Q: What does DFT-r2SCAN give for Y₃Mg₂Sb₃O₁₄ (R3̄m)?
A: The r2SCAN gap without the coupling is 3.87 eV.

Q: What does r2SCAN+rVV10 shifted to the HSE06 gap give for C₂₈H₃₄CdN₆O₁₀ (P1̄)?
A: The onset of direct absorption at 1 per μm is 4.47 eV, the computed onset above band gap is 0.01 eV, the onset of direct absorption at 10 per μm is 4.55 eV, the direct absorption at 589 nm is 0.00 per μm and the efficiency of an ideal solar cell 0.5 μm thick by direct absorption is 0.0 %.

Task: estimate the DFT-r2SCAN result for La₂NiCu₃ (Pmm2).
Answer: volume 20.2 Å³/atom

Task: estimate the r2SCAN+SOC result for Ba₂PaN₃ (C2/m).
Answer: valence spin splitting 0.00 meV, valence spin splitting coefficient α 0.00 eV Å, conduction spin splitting 0.00 meV and conduction spin splitting coefficient α 0.00 eV Å

Task: estimate the DFT-r2SCAN result for YAu2Ge (Cmcm).
Answer: nearest neighbours (Au–Ge) 2.69 Å and nearest neighbours (Y–Ge) 3.04 Å

Q: What does DFT-r2SCAN give for Zr₂TiAuC (P4/mmm)?
A: The elastic constant (C11) is 348 GPa, the elastic constant (C12) is 70.2 GPa, the elastic constant (C13) is 76.2 GPa, the elastic constant (C33) is 342 GPa, the elastic constant (C44) is 88.0 GPa and the elastic constant (C66) is 83.7 GPa.

Task: estimate the DFT-r2SCAN result for Sc₇S (Cmcm).
Answer: log moment slope with log volume 0.97 and hydrostatic bulk modulus 64.4 GPa

Q: What does r2SCAN+U give for NiInTeO₆ (P4₂nm)?
A: The electrons per atom (filled shells, Te 5s) is 0.7, the band centre from the valence band top (filled shells, Te 5s) is -9.77 eV, the electrons per atom (filled shells, Te 5p) is 1.2, the band centre from the valence band top (filled shells, Te 5p) is -5.60 eV, the electrons per atom (filled shells, O 2p) is 5.0 and the band centre from the valence band top (filled shells, O 2p) is -2.78 eV.

Task: estimate the r2SCAN+SOC result for C₃H₇NO₇Zn (P2₁2₁2₁).
Answer: valence spin splitting 2 meV and conduction spin splitting 0.00 meV

Task: estimate the DFT-r2SCAN result for TiV3Ga2C2 (P3m1).
Answer: unscreened plasma energy of free electrons 3.01 eV, least unscreened plasma energy over polarisations 2.25 eV, lowest plasmon 18.06 eV, sunlight absorbed by an opaque piece 47 %, daylight through a 10 nm film 22 % and width of hyperbolic range 0.00 eV

Task: estimate the r2SCAN+rVV10 shifted to the HSE06 gap result for Tl₂NbOCl₅ (I4mm).
Answer: refractive index at long wavelengths 2.06, electronic permittivity 4.23, refractive index at 589 nm 2.13, birefringence at long wavelengths 0.025, birefringence at 589 nm 0.047 and Abbe number 19

Task: estimate the r2SCAN+rVV10 result for C10H26O6P2Sn (P-1).
Answer: bulk over shear modulus 1.83, longitudinal sound speed 3.32 km/s, transverse sound speed 1.87 km/s, mean sound speed 2.08 km/s, Debye temperature 297 K and minimum lattice thermal conductivity 0.91 W/(m K)

Q: What does DFT-r2SCAN give for AuTeO4 (P21/c)?
A: The mean Bader basin volume (Au) is 17.3 Å³, the mean Bader basin volume (Te) is 8.8 Å³ and the mean Bader basin volume (O) is 11.7 Å³.

Task: estimate the r2SCAN+rVV10 result for HgSiTe₃ (C2/m).
Answer: energy above hull 41 meV/atom, cohesive energy 2.70 eV/atom, density 6.13 g/cm³ and formation energy with spin-orbit coupling -0.086 eV/atom

Q: What does DFT-r2SCAN give for Ni3AuN (Pm-3m)?
A: The absorption of a small sphere in water (400 to 700 nm) is 18 μm²/μm³ and the absorption of a small sphere in water (700 to 1350 nm) is 8.5 μm²/μm³.

Q: What does DFT-r2SCAN give for CeCrS₃ (Pnma)?
A: The magnetic moment is 0.10 μB/atom.

Task: estimate the DFT-r2SCAN result for C14 LaOs₂.
Answer: width of hyperbolic range 0.00 eV and mean interband ε2 from 800 to 2500 nm 55

Q: What does DFT-HSE06 give for CaAgAs (P63/mmc)?
A: The computed band gap is 0.31 eV.

Q: What does DFT-r2SCAN give for Zr4NbC4 (I4/m)?
A: The plasma frequency is 3.67 eV, the rms Fermi velocity is 3.85 ×10⁵ m/s, the resistivity times mean free path is 15.6 ×10⁻¹⁶ Ω m², the lowest plasma frequency is 3.45 eV, the highest plasma frequency is 3.77 eV and the resistivity times mean free path along best axis is 14.9 ×10⁻¹⁶ Ω m².

Task: estimate the DFT-r2SCAN result for hafnium disulfide (Fd3̄m).
Answer: elastic constant (C11) 79.4 GPa, elastic constant (C12) 32.2 GPa and elastic constant (C44) 41.7 GPa

Q: What does DFT-r2SCAN give for Ba₂Ag₆ZnSn (R3̄m)?
A: The formation energy is -0.21 eV/atom.

Q: What does DFT-r2SCAN give for Li₃Rh₂PuS₆ (C2/m)?
A: The mean Bader basin volume (Li) is 3.7 Å³, the mean Bader basin volume (Rh) is 14.1 Å³, the mean Bader basin volume (Pu) is 18.9 Å³ and the mean Bader basin volume (S) is 24.5 Å³.

Q: What does r2SCAN+rVV10 give for LiPbAcTe₃ (P2₁/m)?
A: The mean Bader charge (Li) is 0.87 e, the mean Bader charge (Pb) is 0.80 e, the mean Bader charge (Ac) is 1.90 e and the mean Bader charge (Te) is -1.19 e.

Task: estimate the r2SCAN+rVV10 shifted to the HSE06 gap result for Ho₂MgSe₄ (Fd3̄m).
Answer: direct absorption at 589 nm 0.00 per μm and efficiency of an ideal solar cell 0.5 μm thick by direct absorption 4.7 %